DFT results

r²SCAN run on nitrogen vacancy with added oxygen near the interface between Si₃N₄ and (001) silicon, 2.1 Å deep in a-Si₃N₄, measured from interface 1 (remark: one site in one model; one charge is only metastable; includes a wider rearrangement of the stack; the defect moves or rebonds away from this site; the same calculation in HSE06 missed its lab check) finished: energy of the 0/-1 charge transition level above the valence-band maximum of silicon = -0.74 eV
HISS run on Si vacancy near the interface in a HfO₂/SiO₂/Si(110) stack, 4.4 Å into the Si from interface 4, the lower (110) face of Si against SiO2, at a site bonded to 4 Si (remark: one site in one model; a nearby site is lower; a lower state of another sort isn't counted; a broken-symmetry spin state; the same calculation in HSE06 missed its lab check) finished: energy of the +1/0 charge transition level above the valence-band maximum of silicon = 0.20 eV, energy of the 0/-1 charge transition level above the valence-band maximum of silicon = 1.07 eV
r²SCAN run on interstitial H near the SiO₂/Si(001) interface with 1.5% in-plane biaxial compression, host a-SiO₂, depth from interface 1: 5.7 Å, bonded neighbors: 1 O at q = +1, 1 Si at q = -1 (remark: one site in one model; one charge is only metastable; its depth differs with its charge; the same calculation in HSE06 missed its lab check) finished: energy of the 0/-1 charge transition level above the valence-band maximum of silicon = -0.02 eV